DFT results

r²SCAN+rVV10 run on ClNdTe [P4/nmm] finished: root-mean-square displacement of Nd along one axis at 298 K = 0.087 Å, root-mean-square displacement of Te along one axis at 298 K = 0.089 Å, root-mean-square displacement of Cl along one axis at 298 K = 0.096 Å
HSE06 + spin-orbit coupling run on CdZnTeSe [Cc], electrons finished: absolute Seebeck coefficient S(T = 300 K) at doping level N = 1e+18 cm⁻³ = -221 uV/K, absolute Seebeck coefficient S(T = 300 K) at doping level N = 1e+19 cm⁻³ = -74 uV/K
r²SCAN run on orthorhombic-I HfO2 [Pbca], at 600 K finished: cubic-to-harmonic force ratio in percent at classical thermal displacements = 17, four-phonon scattering as a percentage of all scattering of heat-carrying phonons = 5, percentage of κ_lat carried by phonon coherences = 11
r²SCAN run on Cu2MoO4 [Fddd] finished: frequency of the most intense IR-active phonon = 864 cm^-1, IIR of the strongest band = 1151 km/mol, IR intensity summed over all modes = 3422 km/mol, highest polar LO phonon frequency = 936 cm^-1
HSE06 + spin-orbit coupling run on K4N6O12Ru [R-3], free carriers (electrons) (remark: The electrons are so heavy that they may hop rather than move in bands, which the calculation assumes) finished: absolute Seebeck coefficient S(T = 300 K) at doping level N = 1e+18 cm⁻³ = -748 uV/K, absolute Seebeck coefficient S(T = 300 K) at doping level N = 1e+19 cm⁻³ = -550 uV/K, absolute Seebeck coefficient S(T = 300 K) at doping level N = 1e+20 cm⁻³ = -352 uV/K, absolute Seebeck coefficient S(T = 300 K) at doping level N = 1e+21 cm⁻³ = -162 uV/K
r²SCAN+rVV10 run on β-Ge2Hg3K2S8 finished: average on-site IFC (K) = 30 N/m, average on-site IFC (Hg) = 112 N/m, average on-site IFC (Ge) = 266 N/m, average on-site IFC (S) = 130 N/m
r²SCAN + spin-orbit coupling run on BaAl2Sb2O7 [R32], electrons finished: absolute Seebeck coefficient S(T = 600 K) at doping level N = 1e+18 cm⁻³ = -668 uV/K, absolute Seebeck coefficient S(T = 600 K) at doping level N = 1e+19 cm⁻³ = -470 uV/K, absolute Seebeck coefficient S(T = 600 K) at doping level N = 1e+20 cm⁻³ = -272 uV/K, absolute Seebeck coefficient S(T = 600 K) at doping level N = 1e+21 cm⁻³ = -85 uV/K
HSE06 + spin-orbit coupling run on H2O3PTl [Pna2_1], free carriers (electrons) finished: absolute Seebeck coefficient S(T = 300 K) at doping level N = 1e+18 cm⁻³ = -471 uV/K, absolute Seebeck coefficient S(T = 300 K) at doping level N = 1e+19 cm⁻³ = -277 uV/K, absolute Seebeck coefficient S(T = 300 K) at doping level N = 1e+20 cm⁻³ = -109 uV/K, absolute Seebeck coefficient S(T = 300 K) at doping level N = 1e+21 cm⁻³ = -26 uV/K
r²SCAN run on Mg2O8Ti3 [P6_3mc] finished: energy above the hull (EAH) = 48 meV per atom, cohesive energy = 6.31 eV/atom, crystal density = 3.76 g cm⁻³
r²SCAN run on HgMgS2 [P3m1] finished: sum of the elastic compliance constants s11 and s12 at 0 K = 10.5 1/TPa, compliance coefficient S13 (0 K) = -4.63 1/TPa, compliance coefficient S33 (0 K) = 14.8 1/TPa
r²SCAN run on B2Mn5Si [I4/mcm] finished: sum of the elastic compliance constants s11 and s12 at 0 K = 2.91 1/TPa, compliance coefficient S13 (0 K) = -1.07 1/TPa, compliance coefficient S33 (0 K) = 5.21 1/TPa
r²SCAN run on GaLa2Rh2 [Cmce] finished: ħω_ph at 50% of cumulative ρ(77 K) = 6.6 meV